First-principles data

Formula, Space group, Method, Mean electron effective mass [m_e]
CaLaGa₃O₇, P2₁, r2SCAN meta-GGA, 0.42
Ba₂YAg₅S₆, C2/m, r2SCAN meta-GGA, 0.59
Eu(ClO₄)₃, P6₃/m, r2SCAN meta-GGA, 17.00
BaZn(CN₂)₂, Pbca, r2SCAN meta-GGA, 1.10